BaAl2Te4 (Cccm, orthorhombic) | r2SCAN+D4 | formation energy per atom: -1.07 eV/atom
AlNi (R-3m) | DFT (r2SCAN) | lowest ω_opt(Γ) (< 0 if imaginary): 199.4 cm^-1
V2MoTe6 (C2/m, monoclinic) | HISS (remark: doubtful) | DOS near EF (about ±0.2 eV): 0.186 states/eV per atom
D022 vanadium trialuminide, uniaxially strained by +1.6% along [100], zero transverse strain | DFT (r2SCAN) | calculated energy band gap: 0.00 eV